Simulation summary

- FeCoMnNi intermetallic in Pmmm, keeping the FeCoPdNi lattice: WC average DOS within approximately ±0.2 eV of the Fermi level 1.743 states/eV per atom, spin polarisation in the vicinity of the Fermi level 3.11 %, maximum site-projected spin moment 2.499 Bohr magnetons
- barium lanthanum iridium oxide (Ba₂LaIrO₆) in R-3, under biaxial strain of -2.4% in the (0001) plane: revPBE average DOS within approximately ±0.2 eV of the Fermi level 0.367 states/eV per atom, spin polarisation in the vicinity of the Fermi level -89.99 %, maximum site-projected spin moment 1.151 Bohr magnetons
- Co2FeAl in Fm-3m, +1.5% uniaxial strain along [001]: WC (remark: doubtful) average DOS within approximately ±0.2 eV of the Fermi level 0.267 states/eV per atom, spin polarisation in the vicinity of the Fermi level 64.89 %
- HfNiSi2 in Pmn21, +2.25% biaxial strain in the (001) plane: DFT-PBEsol average DOS within approximately ±0.2 eV of the Fermi level 0.299 states/eV per atom, E_strained − E_unstrained 13.07 meV/atom, half-trace of the in-plane stress tensor (compression negative) 6.466 GPa
- Fe2Co3Pt3 in P-4m2: DFT-r2SCAN average DOS within approximately ±0.2 eV of the Fermi level 0.614 states/eV per atom, spin polarisation in the vicinity of the Fermi level -52.51 %, maximum site-projected spin moment 3.287 Bohr magnetons
- Pt₂SSeTe₂ in Pm, under biaxial strain of +1% in the (001) plane: r2SCAN+rVV10 average DOS within approximately ±0.2 eV of the Fermi level 0.268 states/eV per atom, E_strained − E_unstrained 1.310 meV/atom, half-trace of the in-plane stress tensor (compression negative) 0.997 GPa
- PtNiSi in F-43m: DFT-PBEsol average DOS within approximately ±0.2 eV of the Fermi level 0.597 states/eV per atom, average band velocity magnitude at E_F 6.781 10⁵ m/s
- MnFeCo₃Pt₃ intermetallic in P4mm: DFT-r2SCAN average DOS within approximately ±0.2 eV of the Fermi level 0.679 states/eV per atom, spin polarisation in the vicinity of the Fermi level -56.87 %, maximum site-projected spin moment 3.953 Bohr magnetons
- Ti2CO in R-3m, on the lattice of Hf2CO: DFT (LDA) average DOS within approximately ±0.2 eV of the Fermi level 0.522 states/eV per atom, average band velocity magnitude at E_F 3.117 10⁵ m/s
- lithium platinum osmium oxide (Li₂PtOsO₆) in R-3, under biaxial strain of -1% in the (0001) plane: revTPSS average DOS within approximately ±0.2 eV of the Fermi level 0.420 states/eV per atom
- Fe₂PtPd intermetallic in P4/mmm: DFT-r2SCAN average DOS within approximately ±0.2 eV of the Fermi level 0.574 states/eV per atom, average band velocity magnitude at E_F 4.718 10⁵ m/s, spin polarisation in the vicinity of the Fermi level -54.33 %, maximum site-projected spin moment 3.185 Bohr magnetons
- BaSrMgReO₆ in F-43m, ε_[001] = -0.75%, uniaxial: PW91 average DOS within approximately ±0.2 eV of the Fermi level 0.390 states/eV per atom, spin polarisation in the vicinity of the Fermi level 76.81 %, maximum site-projected spin moment 0.655 Bohr magnetons
- AgSbTe₂ in R-3m: RPBE average DOS within approximately ±0.2 eV of the Fermi level 0.268 states/eV per atom, average band velocity magnitude at E_F 6.892 10⁵ m/s
- PtPdGeSi in P2₁/m, keeping the PtNiGeSi lattice: DFT-PBE average DOS within approximately ±0.2 eV of the Fermi level 0.261 states/eV per atom
- AgInSn₂ intermetallic in P-6m2, ε_[11-20] = -2%, uniaxial: DFT-r2SCAN average DOS within approximately ±0.2 eV of the Fermi level 0.431 states/eV per atom, E_strained − E_unstrained 0.869 meV/atom, uniaxial stress (+ tensile, − compressive) -0.214 GPa
- CsK intermetallic in Pm-3m, under biaxial strain of -2% in the (001) plane: DFT-PBEsol average DOS within approximately ±0.2 eV of the Fermi level 0.968 states/eV per atom, average band velocity magnitude at E_F 4.337 10⁵ m/s, E_strained − E_unstrained -0.413 meV/atom, half-trace of the in-plane stress tensor (compression negative) 0.012 GPa
- AlIn intermetallic in P4/mmm: DFT (LDA) average DOS within approximately ±0.2 eV of the Fermi level 0.414 states/eV per atom, average band velocity magnitude at E_F 14.51 10⁵ m/s
- MoAl2 in Fm-3m: DFT-PBEsol average DOS within approximately ±0.2 eV of the Fermi level 1.141 states/eV per atom, average band velocity magnitude at E_F 3.621 10⁵ m/s, spin polarisation in the vicinity of the Fermi level -9.74 %, maximum site-projected spin moment 0.575 Bohr magnetons
- Hf₂RuNi intermetallic in P4/mmm, under biaxial strain of -1% in the (001) plane: DFT-r2SCAN (remark: doubtful: the k-mesh, or the interpolation on it, may be too coarse) average DOS within approximately ±0.2 eV of the Fermi level 0.655 states/eV per atom
- SmPdGa₃ intermetallic in I-4m2: WC average DOS within approximately ±0.2 eV of the Fermi level 2.656 states/eV per atom, spin polarisation in the vicinity of the Fermi level 81.79 %, maximum site-projected spin moment 5.597 Bohr magnetons
- Cu in Fm-3m: optB88-vdW average DOS within approximately ±0.2 eV of the Fermi level 0.304 states/eV per atom, average band velocity magnitude at E_F 11.02 10⁵ m/s, polycrystalline shear modulus in the Voigt-Reuss-Hill approximation 46.38 GPa, isotropic Young's modulus in the Voigt–Reuss–Hill (VRH) scheme 125.1 GPa, single-crystal elastic constant C11 171.1 GPa, single-crystal elastic constant C12 121.3 GPa [measured: shear modulus = 46 GPa (298 K, annealed), Young's modulus = 117 GPa (hard temper), C11 = 168.4 GPa (fcc), C12 = 123 GPa (fcc, single crystal, 298 K)]
- titanium platinum nickel silicide (Ti₂PtNiSi₄) in Pm: DFT-PBEsol average DOS within approximately ±0.2 eV of the Fermi level 0.315 states/eV per atom
- HfZrN in Cmmm, +2% uniaxial strain along [010]: optB86b-vdW average DOS within approximately ±0.2 eV of the Fermi level 0.478 states/eV per atom
- Ni3Sn2Bi2 in Cm, +2% uniaxial strain along [100], other dimensions held: DFT-PBE average DOS within approximately ±0.2 eV of the Fermi level 0.542 states/eV per atom, E_strained − E_unstrained 2.908 meV/atom, uniaxial stress (+ tensile, − compressive) 2.583 GPa
- RuPt intermetallic in P4/mmm, keeping the FeRu lattice: DFT-PBEsol average DOS within approximately ±0.2 eV of the Fermi level 0.956 states/eV per atom, average band velocity magnitude at E_F 6.673 10⁵ m/s
- NbWS₂Se₂ in P3m1: GFN1-xTB (tight binding) average DOS within approximately ±0.2 eV of the Fermi level 0.770 states/eV per atom, single-crystal elastic constant C11 139.0 GPa, single-crystal elastic constant C12 34.67 GPa, single-crystal elastic constant C13 16.11 GPa, single-crystal elastic constant C33 92.84 GPa, single-crystal elastic constant C44 -3.51 GPa
- W2Mo in P-3m1, +3% biaxial strain in the (0001) plane, other dimensions held: revPBE average DOS within approximately ±0.2 eV of the Fermi level 0.514 states/eV per atom, average band velocity magnitude at E_F 7.298 10⁵ m/s
- tantalum tungsten arsenide (TaWAs₂) in Pmm2, -1.5% strain along [001], no Poisson relaxation: BLYP average DOS within approximately ±0.2 eV of the Fermi level 0.394 states/eV per atom, average band velocity magnitude at E_F 4.536 10⁵ m/s
- neodymium zinc silicide (NdZn₂Si₂) in I4/mmm: DFT (LDA) average DOS within approximately ±0.2 eV of the Fermi level 2.643 states/eV per atom, spin polarisation in the vicinity of the Fermi level 82.67 %, maximum site-projected spin moment 3.295 Bohr magnetons
- hcp Mg, under biaxial strain of -1.2% in the (11-20) plane: DFT-PBE average DOS within approximately ±0.2 eV of the Fermi level 0.373 states/eV per atom, average band velocity magnitude at E_F 10.30 10⁵ m/s, E_strained − E_unstrained 1.883 meV/atom, half-trace of the in-plane stress tensor (compression negative) -1.040 GPa
- LaY intermetallic in R3m, -1.5% (0001) biaxial strain, out-of-plane dimension fixed: AM05 average DOS within approximately ±0.2 eV of the Fermi level 1.519 states/eV per atom
- hafnium titanium molybdenum carbide (HfTiMo₂C₄) in C2/m: r2SCAN+SOC average DOS within approximately ±0.2 eV of the Fermi level 0.314 states/eV per atom